Simulation summary

Task: estimate the r²SCAN-D4/SMD//B3LYP-D4 result for Si nitride Si-N bond cleavage by OH⁻ (Si(NH$_{2}$)$_{2}$(OH)-NHSiH$_{3}$ cluster, aqueous phase) (4 further explicit waters, etchant at 1 mol/L, associative path) (remark: this method missed its lab check).
Answer: free energy of the adduct INT4 relative to the isolated reactants at 25 °C 17.5 kJ/mol, relative Gibbs energy of intermediate 5 (adduct, 25 °C, separated reactants = 0) 19.2 kJ/mol, Gibbs energy ΔG of transition state 6 (silicon–nitrogen bond cleavage) at 25 °C referenced to the reactants at infinite separation 20.4 kJ/mol and relative Gibbs energy of the post-reaction complex (25 °C, separated reactants as zero) -35.8 kJ/mol

Task: estimate the ωB97M-V/SMD//B3LYP-D4 result for H$_{3}$PO$_{4}$-mediated Zr–O bond scission in the ZrO$_{2}$ model cluster Zr(OH)$_{3}$-OZr(OH)$_{3}$ in water (no further explicit waters, etchant at 1 mol/L, a path on which the metal first binds the new group) (remark: this method missed its lab check; includes the metal's uptake of water; the metal may hold too few waters; forms with a further bridge, which can be much lower, were left out).
Answer: Int4 free energy relative to the separate reactants at 25 °C (bond whole, new non-water group on the metal) -75.2 kJ/mol, relative free energy ΔG of the Zr–O bond-breaking transition state TS5 at 25 °C (separated reactants taken as zero) -34.7 kJ/mol and relative Gibbs energy of the post-reaction complex (25 °C, separated reactants as zero) -38.8 kJ/mol